| Formula | Space group | Case | Theory | Remark | Result |
|---|---|---|---|---|---|
| polar orthorhombic Pca21 phase of ZrO₂ in which strontium replaces 6.25% of the cations, filling consecutive cation planes normal to c one at a time, and 3.12% of the oxygen atoms are removed for charge balance | - | crossing pathway (O through the cation planes, via Pbcm), uniform ferroelectric switching in a Zr₃₀Sr₂O₆₂ supercell at zero stress | DFT-r2SCAN | not checked against measurements | switching barrier 138.4 meV per formula unit; energy of the reversed state relative to the start, with the dopants left in place 0.0 meV per formula unit; spontaneous polarization (half the charge switched along c) 61.5 μC/cm² |
| the gas-phase reaction [Sn(OMe)2]2 → 2 Sn(OMe)2 | - | - | a collision-limit estimate on CCSD(T)//PBE0-D3(BJ) | not checked against measurements | log10 of an upper bound on the high-pressure rate constant in s⁻¹ (200 °C) 0.6; log10 of an upper bound on the high-pressure rate constant in s⁻¹ (300 °C) 3.9; log10 of an upper bound on the high-pressure rate constant in s⁻¹ (400 °C) 6.2 |
| Si dangling bond (backed by three O) with added F near the interface of SiO2 on Si(001) (model 3) | - | a-SiO₂ side of interface 2, d = 3.6 Å | DFT-HSE06 | one site in one model; the site was built around H, so may be tight; a lower structure may be missing; not checked against measurements | binding energy (positive if bound) relative to interstitial F 5.2 Å into the amorphous SiO2 (Fermi level at the VBM of Si) 4.44 eV; binding energy (positive if bound) relative to interstitial F 5.2 Å into the amorphous SiO2 (Fermi level at mid-gap of Si) 3.96 eV; binding energy (positive if bound) relative to interstitial F 5.2 Å into the amorphous SiO2 (Fermi level at the CBM of Si) 3.39 eV |
| Ru(acac)3 adsorbed on amorphous Si3N4 with 4.3 NH2 and 4.3 NH per nm² | - | adsorbed without dissociation, 0.43/nm² | r2SCAN+rVV10 | one small patch, and a learned potential made the glass; the surface is metastable, as it has a lower form | net Bader charge on the adsorbate -0.03 e; vacuum level shift on adsorption -0.13 eV; magnitude of the adsorbate's Hirshfeld spin moment 1.00 μB |
| 4H-silicon carbide | P6₃mc | Mn dopant on a Si site, orientation-averaged, quasicubic silicon position in the 4H lattice, net charge -2, 5 unpaired e⁻, defect conc. 1 x 10^20 cm^-3, free-carrier scattering not included | PBEsol (partly with r2SCAN force constants) + T-matrix and Boltzmann transport | the same calculation in r2SCAN missed its lab check on dopants that give free carriers; the defect's scattering is probably a little low; leaves out scattering by the defect's spin or reorientation | reduction of the lattice thermal conductivity at 300 K 53 %; added thermal resistivity at 300 K 2.7 m K/kW |
| a-InGaZnO₄ obtained at a quenching rate of 270 K ps⁻¹ | - | Zn atom (bonded to 4 O at 1.87 to 2.10 Å), sample 3, generated by quenching, no defect introduced | LAK on r2SCAN geometries | such values missed their lab check; a learned potential made the glass | quadrupole coupling C_Q of ⁶⁷Zn 22.9 MHz |
| SiI₃N(CH₃)₂ on (110)-oriented tetragonal MoSi₂ with a mixed Mo/Si terminating layer | - | - | detailed balance with unit sticking on r2SCAN+rVV10//rev-vdW-DF2 | the same calculation in rev-vdW-DF2 missed its lab check on binding energies | log10 of the desorption rate constant in s⁻¹ (200 °C) -10.4; log10 of the desorption rate constant in s⁻¹ (300 °C) -5.5; log10 of the desorption rate constant in s⁻¹ (400 °C) -2.0 |
| Al surface vacancy at the fcc Al (111) surface | - | unreconstructed surface | DFT-PBEsol | not checked against measurements | formation energy (against the bulk) 0.64 eV |
| EtSH adsorbed on bare bixbyite In2O3(111) | - | adsorbed without dissociation, 0.56/nm² | r2SCAN+rVV10 | at best metastable, as a reacted form is lower in r2SCAN+rVV10 | net Bader charge on the adsorbate 0.08 e; vacuum level shift on adsorption -0.33 eV |
| an adlayer of SiH on Si-terminated C54-TiSi2(111) | - | 1.36 nm² cell | optB88-vdW//rev-vdW-DF2 | not checked against measurements; the surface itself rearranges; lies above a mixture of thinner and denser layers in rev-vdW-DF2 | mean formation energy per adsorbate (2.2 per nm², against SiH4(g) and H2(g)) -0.19 eV |
| GaAs (F-43m) with Zn on 3.12% of the Ga sites (6.9×10²⁰ cm⁻³) | - | periodic array of neutral dopants, at the undoped r2SCAN lattice, no spin-orbit coupling | HSE06 on r2SCAN geometries | not checked against measurements | Fermi level below the valence band edge (undoped host with as many holes in jellium) 0.232 eV |
| tetragonal YPd₂Si₂ | I4/mmm | after r2SCAN structural relaxation | r2SCAN with spin–orbit coupling | - | ballistic conductance per area (across the (001) plane) 0.816 ×10¹⁵ S/m²; ballistic conductance per area (across the (100) plane) 0.556 ×10¹⁵ S/m²; ballistic conductance per area (across the (110) plane) 0.542 ×10¹⁵ S/m²; ballistic conductance per area (across the (101) plane) 0.618 ×10¹⁵ S/m²; ballistic conductance per area (across the (111) plane) 0.568 ×10¹⁵ S/m² |
| the gas-phase dissociation MoBr(CO) → MoBr + CO | - | - | r2SCAN-D4//ωB97X-D3(BJ) | not checked against measurements | bond dissociation energy at 0 K 1.65 eV |
| dissociation of adsorbed BCl into adsorbed B and Cl on Mo(321) | - | - | rev-vdW-DF2 | this method missed its lab check | activation barrier from the adsorbed reactant 0.02 eV |
| hydroxylated monoclinic ZrO2(-111), with 4.5 bridging OH per nm² | - | tetrakis(dimethylamido)hafnium adsorbed on a full inhibitor layer of acetylacetone (enol) (bound by Hacac + OH* → C5H7O2* + H2O; 3.0 per nm²), 1.33 nm² cell | ωB97M-V//r2SCAN+rVV10 | not checked against measurements | molecular adsorption energy (negative if bound) -0.69 eV |
| tetragonal (P42/nmc) Hf0.5Zr0.5O2 with Ca on 3.12% of the cation sites and compensating vacancies on 1.56% of the O sites | - | clamped to the polar phase's (001) plane at -2% biaxial strain, in its own lowest orientation, one quasi-random Zr16Hf15CaO63 cell | HSE06 on r2SCAN+rVV10 geometries | not checked against measurements | calculated band gap (counting any defect levels) 5.57 eV |
| the gas-phase reaction TaCl5(py) → TaCl5 + pyridine | - | py: pyridine | a collision-limit estimate on CCSD(T)//PBE0-D3(BJ) | not checked against measurements | log10 of an upper bound on the high-pressure rate constant in s⁻¹ (200 °C) 4.9; log10 of an upper bound on the high-pressure rate constant in s⁻¹ (300 °C) 7.3; log10 of an upper bound on the high-pressure rate constant in s⁻¹ (400 °C) 9.0 |
| V_O near the interface of SiO₂ on Si₀.₇₅Ge₀.₂₅(001), Si₀.₇₅Ge₀.₂₅ lattice-matched in plane to Si | - | Si₀.₇₅Ge₀.₂₅ side of interface 1, depth 0.3 Å, 2 Si first neighbours | DFT-HSE06 | one site in one model; shallow levels aren't counted | stable charge across the gap of Si0.75Ge0.25 0.00 e |
| one molybdenum adatom on a 1×1 commensurate iridium overlayer two atomic layers thick on Rh(111) | - | - | DFT-PBEsol | the added element's arrangement is assumed | distance to the nearest Ir atom (at its lowest site) 2.35 Å; height above the clean surface's outermost atom (at its lowest site) 1.80 Å; Bader charge (at its lowest site) 0.76 e; magnitude of its Hirshfeld spin moment (at its lowest site) 0.00 μB; energy in the hcp hollow less that in the fcc hollow -0.202 eV |
| hexagonal Ru (ruthenium metal) | P6₃/mmc | Mo_Ru at the unstable stacking fault along the 1/3[11̄00] slip path on (0001) | PBEsol on r2SCAN geometries | not checked against measurements; the reference site may not be converged | segregation energy (on the site nearest the fault plane, negative if bound) -0.092 eV |
| AlN (aluminum nitride) | P6₃mc | ordered alloy with yttrium at a site fraction x = 1/8 on the aluminum sublattice, wurtzite phase, neutral Al₇YN₈ cell with P3m1 symmetry, under uniaxial tensile stress in the [0001] direction | DFT-r2SCAN | - | volume change (at 13.8% tensile strain) 9.0 %; volume change (at 15% tensile strain) 10.3 % |
| hydroxylated m-HfO₂(1̄11) with 2.3 terminal and 2.3 bridging OH groups per nm² | - | band of the torsion of CH3 bonded to N (mixed with the skeletal bend at Si bonded to two C, N and O; the higher in wavenumber of 2 such; one mode per cell) at the reacting site after the step O-H* + SiMe2(NMe2)2 → O-SiMe2(NMe2)* + HNMe2, A_cell = 1.3 nm² | r2SCAN+rVV10 | such values missed their lab check in r2SCAN+rVV10; the product may have lower forms | harmonic wavenumber 355 cm-1 |
| methylated a-SiO₂ slab modeling SiOCH, bearing 2.8 Si-CH₃ groups and 1.4 OH groups per nm² | - | reaction O-H* + Ru(cymene)(chd) → O-Ru(cymene)(chd·H)* (Ru(cymene)(chd) = (1,3-cyclohexadiene)(p-cymene)ruthenium) at a full inhibitor layer of (dimethylamino)trimethylsilane (bound by SiMe3(NMe2) + H* → SiC3H9* + C2H7N; 0.7 per nm²), slab cell with a surface area of 1.45 nm² | rev-vdW-DF2//r2SCAN+rVV10 | not checked against measurements; one patch of a glass that a learned potential made; the slab may have a lower form | reaction energy (from the separated reactants to the adsorbed products) -0.28 eV |
| gaseous 1-isopropylcyclopentadiene (iPrCpH) | - | C atom (bonded to H and 2 C; C-C 1.35 to 1.46 Å; the lower in binding energy of 2 such), isolated gas-phase molecule | PBEsol ΔSCF on r2SCAN+rVV10 geometries | - | core-level C 1s binding energy (from the vacuum level, calibrated to one measured line) 289.88 eV; core-level C 1s binding-energy shift (relative to C bonded to 4 H in gaseous CH4) -0.96 eV |